Simulation summary

indium phosphide (InP), sulfur–vacancy complex (S_P–V_In), q = 0, S = 1, approx. Cs point group
functional: DD-PBE0 on HSE06 geometries
remark: the ground state is unsure
total spin-up minus spin-down population of the In atoms: 0.09 electrons
total spin-up minus spin-down population of the P atoms: 1.90 electrons
total spin-up minus spin-down population of the S atoms: 0.01 electrons

bixbyite In2O3 [Ia-3], Sn on In's site next to interstitial O, charge 0, spin 1/2, on the In site with 6 O at a mean 2.19 Å, about C1 symmetry
functional: r²SCAN on HSE06 geometries
remark: this charge is never the stable one
total spin-up minus spin-down population of the In atoms: -0.01 electrons
total spin-up minus spin-down population of the O atoms: 1.01 electrons
total spin-up minus spin-down population of the Sn atoms: -0.01 electrons